First-principles data

With r2SCAN meta-GGA, we obtain for Au4 Cu1 Mg2 (I4/mmm, tetragonal) a magnesium electric field gradient (V_zz) of 1.54 ×10²¹ V/m², an EFG asymmetry parameter η at the Mg site of 0.01, a Mg quadrupolar coupling constant C_Q (absolute value) of 7.43 MHz, a max. NQR freq. (Mg) of 2.23 MHz, a copper electric field gradient (V_zz) of -2.28 ×10²¹ V/m² and an EFG asymmetry parameter η at the Cu site of 0.00. With r2SCAN meta-GGA, we obtain for N3 Rb3 Tc1 (P21/c, monoclinic) an effective mass of electrons at an angle of 22° to [101] of 2.2 mₑ, an electron effective mass along [10−1] of 4.4 mₑ and an electron m* (∥ b) of 4.8 mₑ. With r2SCAN meta-GGA, we obtain for Li2 N4 W1 Zr1 (Pmn21, orthorhombic) an E_coh with spin-orbit coupling of 5.54 eV/atom. With r2SCAN meta-GGA, we obtain for CuPdF4 (P21/c) an in-plane conduction-band effective mass of 3.0 mₑ, a density of states effective mass for electrons of 2.8 mₑ, a conduction-band effective DOS at 300 K of 1.2e+20 cm^-3, an energy distance to the next-lowest conduction band with the same spin orientation of 0.00 eV, a separation between the spin-up and spin-down conduction band minima of 0.67 eV and a hole effective mass of 9.3 mₑ. With r2SCAN meta-GGA, we obtain for ZrTi2Fe4As4 (Pm) a per-atom electron population of the occupied Zr(4d) states of 3.3, a Zr 4d-band center vs. E_F (occupied states) of -2.89 eV, a per-atom electron population of the occupied Ti(3d) states of 3.0, a Ti 3d-band center vs. E_F (occupied states) of -2.27 eV, a per-atom electron population of the occupied Fe(3d) states of 6.8 and a Fe 3d-band center vs. E_F (occupied states) of -2.84 eV. Calculations on GeTeSe (Immm) with HSE06 hybrid DFT yield a calculated band-gap energy of 0.00 eV. Calculations on C4H3N2O3PZn (P21/c, monoclinic) with r2SCAN+rVV10 yield a density of states effective mass for electrons of 19 mₑ, a conduction-band effective DOS at 300 K of 2e+21 cm^-3, an energy offset of the second conduction band from the first of 0.00 eV, a hole effective mass of 3.2 mₑ, a hole DOS effective mass of 7.2 mₑ and a N_V (300 K) of 4.8e+20 cm^-3. With r2SCAN+U, we obtain for Mn3 O8 Ta2 (I41/a, tetragonal) an elastic modulus c11 of 186 GPa, an elastic modulus c12 of 115 GPa, an elastic modulus c13 of 98.9 GPa, an elastic modulus c33 of 235 GPa, an elastic modulus c44 of 45.0 GPa and an elastic modulus c66 of 55.2 GPa. With r2SCAN meta-GGA, we obtain for Ge2 Ho2 Rh1 (C2/m, monoclinic) a G of 57.2 GPa, a modulus of elasticity of 145 GPa, a Poisson's coefficient ν of 0.27, a crystal density of 9.51 g/cm^3, a bulk modulus B of 105 GPa and an A^U of 0.12. With r2SCAN+rVV10, we obtain for Ba2ZnAs2 (Cmc21) an average Bader volume of Ba of 29.5 Å^3, an average Bader volume of Zn of 19.2 Å^3 and an average Bader volume of As of 39.8 Å^3. With r2SCAN meta-GGA, we obtain for Pt2 Sn1 Y6 (Immm, orthorhombic) an imaginary dielectric function ε_2 (interband only) at 0.5 eV of 75, an imaginary dielectric function ε_2 (interband only) at 0.75 eV of 46, an imaginary dielectric function ε_2 (interband only) at 1 eV of 38, an imaginary dielectric function ε_2 (interband only) at 1.25 eV of 27, an imaginary dielectric function ε_2 (interband only) at 1.5 eV of 20 and an imaginary dielectric function ε_2 (interband only) at 2 eV of 15. With HSE06 hybrid DFT, we obtain for Co1 Cu1 La2 O6 (R-3, rhombohedral) a calculated smallest direct band-gap energy E_g,dir of 2.11 eV. With r2SCAN shifted to the HSE06 gap, we obtain for Cl6 Cu1 Rb2 Rh1 (Fm-3m, cubic) a long-wavelength refractive index of 2.43, an optical dielectric constant of 5.91, a 589 nm refractive index of 3.07, an absorption threshold for vertical transitions at α = 1 μm⁻¹ of 2.34 eV, a calculated excess of the optical onset over the energy gap of 0.87 eV and an absorption threshold for vertical transitions at α = 10 μm⁻¹ of 2.42 eV. With r2SCAN+U, we obtain for Ca1 F4 Ni1 (C2/c, monoclinic) a bulk modulus B of 86 GPa. With r2SCAN+rVV10, we obtain for P2 Pa1 S6 (P42/m, tetragonal) a N_V (300 K) of 1.1e+20 cm^-3, an energy offset ΔE to the next same-spin valence band of 0.02 eV and an energy separation between the spin-up and spin-down valence-band maxima of 1.71 eV. With r2SCAN meta-GGA, we obtain for Ba2 Mg1 Sn3 (Cm, monoclinic) an electronic density of states N(E_F) with SO coupling of 0.10 per eV per atom.